DFT results

Within DFT (PBEsol), a neutral V_{Se} center in SrSe (strontium monoselenide) (space group I4/mmm) (under +3% of biaxial strain in the (001) plane, 32-atom cell) is found to have a calculated largest E_g near the Fermi energy of 1.730 eV and a calculated ε(lowest unoccupied) − ε(highest occupied) of 0.155 eV. Measurements on undoped SrSe (NaCl structure, Fm-3m) find a band gap of 3.81 eV (2 K, indirect, X-Gamma).